DFT results

1. AcBi12Sc11O36 (No. 1): r2SCAN meta-GGA Young's modulus 141 GPa
2. Li3NiFeSc3O8 (No. 3), neutral missing Ni atom (v(Ni)), Ni-rich: r2SCAN+U formation energy -0.7 eV